ZrPt2Se5Te in Cm, sheet, 1 layer / TASK (remark: doubtful) / electron affinity (EA): 4.16 eV
Na2ZrSe3 in C2/m, (010) surface, 6.0 Å film / HSE / electron affinity (EA): 4.39 eV
In2GaP2As in I-4m2, (100) surface, 8.2 Å film / TPSS / electron affinity (EA): 3.88 eV
LiO₂Cl in P4₂/ncm, sheet, 2 layers / HSE06+D3 / electron affinity (EA): 1.15 eV